First-principles data

Calculations on Mg on Si's site next to P on Si's site in β-Si3N4 [P63/m] with HSE yield a transition level above valence band (+1/0) of 0.10 eV, a transition level below conduction band (+1/0) of 5.68 eV, a transition level above valence band (0/-1) of 0.90 eV, a transition level below conduction band (0/-1) of 4.87 eV, a transition level above valence band (-1/-3) of 4.96 eV and a transition level below conduction band (-1/-3) of 0.81 eV.

Calculations on Mg on Al's site next to Zr on Al's site in α-Al2O3 [R-3c] with HSE yield a binding energy (positive if they attract) (Fermi level at the valence band's top) of -0.03 eV, a binding energy (positive if they attract) (Fermi level at mid-gap) of 0.57 eV, a binding energy (positive if they attract) (Fermi level at the conduction band's bottom) of -0.41 eV and a binding energy (positive if they attract) (between neutral defects) of 6.02 eV.

With r²SCAN, we obtain for ZrTa2C(100) surface [Cmmm, No. 65] (outermost layer ZrTa2C, subsurface ZrTa2C) a tensile surface stress averaged over directions of 2.0 N/m.

With r²SCAN, we obtain for Cu3SnF8(101) surface [C222, No. 21] (outermost layer F (out of CuF2), subsurface CuF (out of CuF2) and CuSnF4) an outer atoms move out from slab middle (F) of 0.00 Å.

With r²SCAN with HSE06 band edges, we obtain for Tb on Li's site in Li2MgSi [P-43m] (site 4e at 0.23 0.23 0.23) (remark: further charges may be stable) a unpaired electrons outside 4f shells (charge +2) of 0.00 and a unpaired electrons outside 4f shells (charge +1) of 1.

With r²SCAN+rVV10 with HSE06 band edges, we obtain for Mg incorporated on the Cu sublattice (Mg_{Cu}) in CuInGeSe4 [I-4, No. 82] (under the most favorable growth conditions for the defect) a formation energy with Fermi level in mid gap of 0.70 eV.

Calculations on Si incorporated on the Al sublattice (Si_{Al}) in GaAlP2 [P-4m2, No. 115] (under the most favorable growth conditions for the defect) with r²SCAN with HSE06 band edges yield a formation energy with Fermi level in mid gap of 0.01 eV.

With r²SCAN+rVV10, we obtain for Ge4P3 [R-3m, No. 166] a nearest neighbours (Ge–P) of 2.44 Å.

Measurements on the (110) surface of InAs (F-43m) find a surface energy of 0.43 J/m² (single crystal, (110) face, indentation). With r²SCAN+rVV10, we obtain for InAs(110) surface (outermost layer InAs, subsurface InAs) a surface energy of 0.69 J/m2.

Calculations on Bi2WO6(100) surface [Aea2, No. 41] (outermost layer a half-occupied layer of O, subsurface O) with r²SCAN yield a surface energy of 0.78 J/m2.

Calculations on Y2ZnO4(311) surface [C2/m, No. 12] (outermost layer ZnO (out of Y2ZnO4), subsurface Y2O3 (out of Y2ZnO4) and Y2ZnO4) with r²SCAN yield an outer atoms move out from slab middle (Zn) of -0.34 Å and an outer atoms move out from slab middle (O) of -0.11 Å.

With r²SCAN+rVV10, we obtain for an excess electron self-trapped as a small polaron in Se2O5 [P2_1/c, No. 14] (remark: the carrier may be free) a trapping energy of 1.27 eV, a level below conduction band of 3.11 eV and a distortion energy of 1.84 eV.